According to PBE0-D3(BJ)/SMD//B3LYP-D4, the aqueous cleavage of the Si-O bond of Si(OSiH3)2F-OSiH3 (a cluster model of SiO2) by H2SO4 (3 further explicit waters, etchant at 1 mol/L, its parts already together, associative path) (remark: this method missed its lab check; in ωB97M-V/SMD it lies below a neighboring minimum, so is no barrier from that side) has a ΔG‡(TS2, H transfer) measured from the separated reactants at 25 °C of 73.4 kJ/mol and a ΔG(TS3, Si–O cleavage) vs. separated reactants at 25 °C of 75.7 kJ/mol.
At the r2SCAN-D4/SMD//B3LYP-D4 level, the aqueous cleavage of the B-O bond of B(OH)2-OPO(OH)2 (a cluster model of borophosphosilicate glass) by OH⁻ (1 M etchant, 3 more waters treated explicitly, associative channel) (remark: this method missed its lab check; in ωB97M-V/SMD it lies below a neighboring minimum, so is no barrier from that side) shows a ΔG‡(TS2, H transfer) measured from the separated reactants at 25 °C of -81.8 kJ/mol.
At the LC-ωPBE-D3(BJ)/SMD//B3LYP-D4 level, Si-O bond breaking by HF(aq) in SiO2 modeled as a Si(OSiH3)3-OSiH3 cluster (1 M etchant, 3 more waters treated explicitly, associative channel) (remark: this method missed its lab check; in ωB97M-V/SMD it lies below a neighboring minimum, so is no barrier from that side) shows a ΔG‡(TS2, H transfer) measured from the separated reactants at 25 °C of 52.7 kJ/mol and a ΔG(TS3, Si–O cleavage) vs. separated reactants at 25 °C of 56.2 kJ/mol.
According to r2SCAN-D4/SMD//B3LYP-D4, Si-Ge bond breaking by OH⁻(aq) in SiGe modeled as a SiF3-GeH3 cluster (1 M etchant, 3 more waters treated explicitly, associative channel) (remark: this method missed its lab check; in ωB97M-V/SMD it lies below a neighboring minimum, so is no barrier from that side) has a relative Gibbs energy of TS2 (2 H transfers, 25 °C, separated reactants = 0) of 1.6 kJ/mol and a Gibbs free energy of TS5 (H transfer) relative to the separated reactants at 25 °C of -55.3 kJ/mol.
According to r2SCAN-D4/SMD//B3LYP-D4, the aqueous cleavage of the Si-Sn bond of Si(OH)3-SnH3 (a cluster model of SiGeSn) by HF2⁻ (3 further explicit waters, etchant at 1 mol/L, associative path) (remark: this method missed its lab check; in ωB97M-V/SMD it lies below a neighboring minimum, so is no barrier from that side) has a ΔG of TS2 vs. separated reactants (Si–Sn cleavage, 25 °C) of 15.8 kJ/mol.
At the PBE0-D3(BJ)/SMD//B3LYP-D4 level, the reaction of H2O2 with In(OH)F(H2O)–OIn(OH)2(H2O) (model compound for In2O3) in water that cleaves the In–O linkage but not the reagent's O–O bond (extra explicit waters: 3, etchant: 1 M, path: new group binds to the metal first) (remark: this method missed its lab check; in ωB97M-V/SMD it lies below a neighboring minimum, so is no barrier from that side; includes the metal's uptake of water; the metal may hold too few waters; forms with a further bridge, which can be much lower, were left out) shows a ΔG‡(TS2, H transfer) measured from the separated reactants at 25 °C of -36.1 kJ/mol.
According to r2SCAN-D4/SMD//B3LYP-D4, the aqueous cleavage of the Si-O bond of Si(OH)3-OSiH3 (a cluster model of SiO2) by HF2⁻ with NH4⁺ (3 further explicit waters, etchant at 1 mol/L, its parts already together, associative path) (remark: this method missed its lab check; in ωB97M-V/SMD it lies below a neighboring minimum, so is no barrier from that side) has a ΔG‡(TS2, H transfer) measured from the separated reactants at 25 °C of 27.2 kJ/mol.
According to ωB97M-V/SMD//B3LYP-D4, Ge–N bond scission by HF(aq) in the Ge(OH)3-NH2 cluster model of an oxidized Ge nitride surface (1 M etchant, 3 more waters treated explicitly, associative channel) (remark: this method missed its lab check; a structure keeps a stray imaginary mode) has a ΔG of TS2 vs. separated reactants (Ge–N cleavage, 25 °C) of -6.4 kJ/mol.